First-principles data

crystal	symmetry	system	functional	remark	isotropic component of the ¹⁷⁷Hf hyperfine tensor [MHz]	¹⁷⁷Hf anisotropic hyperfine parameter b (A∥ = a + 2b) [MHz]
monoclinic HfO2	#14	Zr_Hf–V_O complex, charge -1, spin 1/2, on the O site with 4 Hf at a mean 2.20 Å, about C1 symmetry, nucleus: Hf with 6 O at 2.05 to 2.25 Å, 3.36 Å from the atom with the most spin	HSE06 hybrid DFT	hardly checked against measurements for such a metal; the orbital term is left out, and may be large; the isotropic part lacks core polarization	39.0	4.15